Simulation summary

| formula | symmetry | system | theory | calculated band gap Eg [eV] |
|---|---|---|---|---|
| Li2UO4 (lithium uranium oxide) | Cmmm | - | AM05 | 1.94 |
| La-Cu-Ga compound LaCu2Ga2 | P4/nmm | keeping the SrCu2Ga2 lattice | HSE12 | 0.00 |